Simulation summary

Crystal & Theory & Remark & Energy of the defect at the boundary minus that of the same defect in bulk NiSi [eV] \\
\hline
diffusion of the pair of substitutional Mg and a vacancy on Ni sites along the (011) twin boundary in MnP-type NiSi & r²SCAN & not checked against measurements & -0.94 \\